DFT (PBEsol) run on ordered ZnSnS1.5Se0.5 [Cm] finished: directionally averaged hole effective mass (harmonic mean) = 0.844 m₀, VRH shear modulus G = 9.49 GPa, VRH-averaged elastic modulus E = 25.03 GPa, Hill-averaged Poisson ratio = 0.319, vL (polycrystal) = 2.795 km/s
LAK run on CsCP [R3m] finished: directionally averaged hole effective mass (harmonic mean) = 1.759 m₀
r2SCAN meta-GGA run on I2 O4 Pb3 Te1 [Amm2] (remark: doubtful) finished: directionally averaged hole effective mass (harmonic mean) = 0.839 m₀
r2SCAN meta-GGA run on BaGaTaO5 [C2/c] finished: directionally averaged hole effective mass (harmonic mean) = 2.792 m₀
vdW-DF-cx run on Al3 As1 P2 [I-4m2] finished: directionally averaged hole effective mass (harmonic mean) = 0.308 m₀
r2SCAN meta-GGA run on Ca1 Pb1 Se2 [R-3m] finished: directionally averaged hole effective mass (harmonic mean) = 0.305 m₀
r2SCAN meta-GGA run on ordered AlAs0.25Sb0.75 [R3m] finished: directionally averaged hole effective mass (harmonic mean) = 0.219 m₀
DFT (PBEsol) run on Al7 As1 P2 Sb4 [R3m] finished: directionally averaged hole effective mass (harmonic mean) = 0.237 m₀, VRH shear modulus G = 33.41 GPa, VRH-averaged elastic modulus E = 84.99 GPa, elastic stiffness c11 = 111.3 GPa, elastic stiffness c12 = 38.56 GPa
rVV10 run on MgSn3O4 [Amm2] finished: directionally averaged hole effective mass (harmonic mean) = 0.977 m₀, VRH shear modulus G = 20.31 GPa, VRH-averaged elastic modulus E = 50.80 GPa, Hill-averaged Poisson ratio = 0.250
DFT (PBEsol) run on Ba4 Br1 Sb1 Te2 [I4/mmm] finished: directionally averaged hole effective mass (harmonic mean) = 0.322 m₀, VRH shear modulus G = 16.34 GPa, VRH-averaged elastic modulus E = 41.25 GPa, elastic stiffness c11 = 75.66 GPa, elastic stiffness c12 = 7.96 GPa
DFT-LDA run on K3Ag3Bi2 [R-3m] (remark: doubtful) finished: directionally averaged hole effective mass (harmonic mean) = 0.340 m₀
DFT (PBEsol) run on Au2InAlS2Se2 [C2] finished: directionally averaged hole effective mass (harmonic mean) = 1.034 m₀, VRH shear modulus G = 10.14 GPa, VRH-averaged elastic modulus E = 28.06 GPa, Hill-averaged Poisson ratio = 0.384, vL (polycrystal) = 2.852 km/s
DFT (PBEsol) run on Al2 C1 N2 O2 [P63/mmc] finished: directionally averaged hole effective mass (harmonic mean) = 1.385 m₀
DFT (PBEsol) run on Li2 Si1 Te4 Zn1 [I-42m] (remark: doubtful) finished: directionally averaged hole effective mass (harmonic mean) = 0.823 m₀
DFT-LDA run on Cl6 Po1 Rb2 [I4/m] finished: directionally averaged hole effective mass (harmonic mean) = 1.510 m₀
TASK run on B1 Ga2 N5 Sc2 [Imm2] finished: directionally averaged hole effective mass (harmonic mean) = 0.969 m₀
r2SCAN+D3(BJ) run on Ag3 Cu1 Ge2 S4 Te2 [P1] finished: directionally averaged hole effective mass (harmonic mean) = 0.226 m₀, energy relative to the composition-weighted average of Ag2GeS2Te and Cu2GeS2Te in their Imm2 forms = -0.077 meV per atom
r2SCAN meta-GGA run on Al1 Bi1 Ga1 P1 [Cc] finished: directionally averaged hole effective mass (harmonic mean) = 0.138 m₀, energy relative to the composition-weighted average of Al2PBi and Ga2PBi in their I-42d forms = 3.612 meV per atom
PBEsol+D3(BJ) run on B2 Ba1 Mg1 O5 [C2] (remark: doubtful) finished: directionally averaged hole effective mass (harmonic mean) = 2.882 m₀
r2SCAN+rVV10 run on Bi1 In2 S3 Se1 Y1 [Pm] finished: directionally averaged hole effective mass (harmonic mean) = 0.366 m₀
TASK run on aluminium orthovanadate [F-43m] (remark: doubtful) finished: directionally averaged hole effective mass (harmonic mean) = 1.880 m₀
r2SCAN meta-GGA run on ordered ZnGa1.5Al0.5O4 [R-3m] (remark: doubtful) finished: directionally averaged hole effective mass (harmonic mean) = 1.808 m₀
EV93 run on Al1 Hg2 K1 S4 [I222] finished: directionally averaged hole effective mass (harmonic mean) = 1.658 m₀
DFT (PBEsol) run on ordered Cd0.2Zn0.8Se0.2Te0.8 [R3m] finished: directionally averaged hole effective mass (harmonic mean) = 0.192 m₀, VRH shear modulus G = 21.54 GPa, VRH-averaged elastic modulus E = 56.44 GPa, elastic stiffness c11 = 81.39 GPa, elastic stiffness c12 = 33.67 GPa
LDA (VWN) run on CsNaIn2Br4 [P2/m] finished: directionally averaged hole effective mass (harmonic mean) = 0.942 m₀
r2SCAN+rVV10 run on Hg1 I2 O2 Pb2 [C2/m] (remark: doubtful) finished: directionally averaged hole effective mass (harmonic mean) = 0.864 m₀
r2SCAN meta-GGA run on Br3 Sr1 Tl1 [R3c] finished: directionally averaged hole effective mass (harmonic mean) = 2.184 m₀, highest Γ-point phonon frequency of the simulation cell = 149.4 cm-1
AK13 run on ordered In0.2Ga0.2Al0.6Sb [R3m] finished: directionally averaged hole effective mass (harmonic mean) = 0.211 m₀
r2SCAN+D4 run on Al1 Ga1 S2 Se2 Sr1 [Ama2] finished: directionally averaged hole effective mass (harmonic mean) = 0.768 m₀, energy relative to the composition-weighted average of SrGa2S2Se2 and SrAl2S2Se2 in their Cccm forms = 1.522 meV per atom
r2SCAN+D3(BJ)-ATM run on ZrTiS4Br4 [C2] finished: directionally averaged hole effective mass (harmonic mean) = 2.772 m₀, highest Γ-point phonon frequency of the simulation cell = 574.7 cm-1, energy relative to the composition-weighted average of ZrS2Br2 and TiS2Br2 in their C2/m forms = 5.215 meV per atom
r2SCAN meta-GGA run on AuSbSe2 [R-3m] finished: directionally averaged hole effective mass (harmonic mean) = 0.522 m₀
r2SCAN meta-GGA run on ordered YSc0.5Ga0.5N2 [Pmmm] finished: directionally averaged hole effective mass (harmonic mean) = 0.365 m₀